1. NaBiTe₂ (R3m, no. 160): r²SCAN lowest optical phonon at the zone centre (negative if imaginary) 62.96 cm⁻¹
2. Ta2NbAsSb2 (Amm2): PET-OMAD-S (machine-learned potential) shear modulus (Hill average) 84.24 GPa, Young's modulus (Hill average) 212.0 GPa, Poisson's ratio (Hill average) 0.259, longitudinal speed of sound in a polycrystal 4.852 km/s, transverse speed of sound in a polycrystal 2.769 km/s, elastic Debye temperature 340.5 K
3. IF₃ (Cmc2₁, no. 36): PET-MAD-S 1.6+D3(BJ) (machine-learned potential) (remark: doubtful: it relaxed to a cell whose proportions differ from the given one's by over 8%) volume 17 Å³/atom
4. BaVN₃ (Cmcm, no. 63), at 8 GPa: HSE06 volume 14 Å³/atom
5. TaIn₂ (P4/mmm, no. 123): PBEsol density of states within about 0.4 eV of the Fermi level 0.396 states/eV per atom, highest zone-centre vibration of the computed cell 183.1 cm⁻¹
6. BeZnSn₂As₄ (I4̄, no. 82): PBEsol calculated band gap 0.4 eV
7. Pd₂In₃ (P3̄m1, no. 164): BLYP density of states within about 0.2 eV of the Fermi level 0.307 states/eV per atom
8. ordered Mg₀.₅Cd₀.₂₅Zn₀.₂₅O (I4̄2m, no. 121): LDA (remark: doubtful: it includes the strain energy of another functional's geometry) energy of formation -2.2 eV/atom